Computed values

Calculations on lithium thulium scandium selenide (Li4Tm3ScSe8) in R-3m, #166 with r²SCAN yield an energy spacing of the two uppermost valence bands of 0.00 eV.
Calculations on Sr2I3Br in C2/m with r2SCAN+rVV10 yield an energy spacing of the two uppermost valence bands of 0.02 eV.
Calculations on Ba2ZnB2S6 in C2/m, #12 with r²SCAN yield an energy spacing of the two uppermost valence bands of 0.00 eV.
Calculations on Sr8As3PBr4 in R-3m, #166 with r2SCAN+rVV10 yield an energy spacing of the two uppermost valence bands of 0.00 eV.
With r²SCAN, we obtain for Cu4HfS4 in I-42m an energy spacing of the two uppermost valence bands of 0.00 eV.
Calculations on C24H22Na2O12P4 in P-1, #2 with r2SCAN+rVV10 yield an energy spacing of the two uppermost valence bands of 0.18 eV.
Calculations on CsSr2GaO4 in Cmcm with r²SCAN yield an energy spacing of the two uppermost valence bands of 0.00 eV.
Calculations on AlSnAsO6 in P-31c, #163 with r²SCAN yield an energy spacing of the two uppermost valence bands of 0.01 eV.
With r²SCAN, we obtain for SrLa2WO7 in P21/c an energy spacing of the two uppermost valence bands of 0.00 eV.
Calculations on potassium sodium scandium bromide (K2NaScBr6) in P21/c, #14 with r2SCAN+rVV10 yield an energy spacing of the two uppermost valence bands of 0.00 eV.
With r²SCAN, we obtain for thallium copper hafnium sulfide (Tl2Cu2HfS4) in C2/m, #12 an energy spacing of the two uppermost valence bands of 0.28 eV.
With r²SCAN, we obtain for scandium phosphate in Cmcm, #63 an energy spacing of the two uppermost valence bands of 0.00 eV.
Calculations on CdZn(SeCN)4 in I-4 with r²SCAN yield an energy spacing of the two uppermost valence bands of 0.01 eV.
Calculations on C14H12BrClOS in P1, #1 with r2SCAN+rVV10 yield an energy spacing of the two uppermost valence bands of 0.00 eV.
With r²SCAN, we obtain for PbCd(CO3)2 in R-3, #148 an energy spacing of the two uppermost valence bands of 0.35 eV.
With r²SCAN, we obtain for Pb5TeO8 in P21/c an energy spacing of the two uppermost valence bands of 0.00 eV.
Calculations on CsYCd2Br8 in C2/m with r2SCAN+rVV10 yield an energy spacing of the two uppermost valence bands of 0.19 eV.
Calculations on yttrium copper hafnium sulfide (YCuHfS4) in Imma, #74 with r²SCAN yield an energy spacing of the two uppermost valence bands of 0.06 eV.
Calculations on scandium molybdenum oxide (Sc6MoO12) in R-3, #148 with r²SCAN yield an energy spacing of the two uppermost valence bands of 0.12 eV.
Calculations on lithium cadmium chloride (Li2CdCl4) in Imma, #74 with r²SCAN yield an energy spacing of the two uppermost valence bands of 0.04 eV.
Calculations on RbLuP2S6 in P-1, #2 with r²SCAN yield an energy spacing of the two uppermost valence bands of 0.10 eV.
Calculations on rubidium calcium chloride (Rb4CaCl6) in R-3c, #167 with r2SCAN+rVV10 yield an energy spacing of the two uppermost valence bands of 0.00 eV.
With r2SCAN+rVV10, we obtain for bismuth telluride in R-3c, #167 an energy spacing of the two uppermost valence bands of 0.07 eV.
With r2SCAN+rVV10, we obtain for cesium potassium chloride (CsKCl2) in R-3m, #166 an energy spacing of the two uppermost valence bands of 0.00 eV.